Simulation summary

formula  symmetry  functional  result
MnHCl₄  C2/c  r²SCAN+U+rVV10  out-of-plane distance between a layer's outermost nuclei 5.26 Å; interlayer spacing in the crystal 8.57 Å; closest interlayer contact distance 3.55 Å
ZrP2S6  R3  r²SCAN+rVV10  out-of-plane distance between a layer's outermost nuclei 3.32 Å; monolayer strain on release from the crystal 0.3 %; interlayer spacing in the crystal 6.46 Å; closest interlayer contact distance 3.72 Å
palladium sulfide Pd₂S₃  Cmcm  r²SCAN+rVV10  out-of-plane distance between a layer's outermost nuclei 3.58 Å; interlayer spacing in the crystal 5.98 Å; closest interlayer contact distance 3.47 Å
BaSrPd  P3m1  r²SCAN+rVV10  out-of-plane distance between a layer's outermost nuclei 3.22 Å; monolayer strain on release from the crystal 1.5 %; interlayer spacing in the crystal 7.33 Å; closest interlayer contact distance 4.70 Å